Simulation summary

- TaNb2Mn (Immm): HISS calculated bandgap energy 0.0 eV
- tetragonal VNi2Zn (P4/mmm, no. 123), on the lattice of VRu2Zn: SCAN+rVV10 calculated bandgap energy 0.0 eV
- triclinic Na2AgTlBr3Cl3 (P1, no. 1): sX-LDA (remark: doubtful: the cell may not be fully relaxed) calculated bandgap energy 1.6 eV
- rhombohedral CoIr3Sb4Te4 (R3, no. 146): hybrid DFT (HSE06) calculated bandgap energy 1.2 eV
- MgSO4 (Cmcm), at 7.5 GPa: hybrid DFT (HSE06) calculated bandgap energy 8.3 eV
- Hf2GaC (R-3m), +1.5% uniaxial strain along [11-20], other dimensions held: hybrid DFT (HSE06) calculated bandgap energy 0.0 eV
- rhombohedral GaAlB3N5 (R3m, no. 160), at 5 GPa: mBJ calculated bandgap energy 3.7 eV
- cubic AuCu (P2_13, no. 198): SG4 calculated bandgap energy 0.0 eV
- orthorhombic KLi2F3 (Immm, no. 71): DFT (LDA) calculated bandgap energy 7.5 eV
- monoclinic TaNbV3 (Cm, no. 8), at 12 GPa: DFT (r2SCAN) calculated bandgap energy 0.0 eV
- trigonal W2Si (P-3m1, no. 164): HISS+SOC calculated bandgap energy 0.0 eV
- Rb2AgInCl6 double perovskite: DFT (r2SCAN) calculated bandgap energy 1.6 eV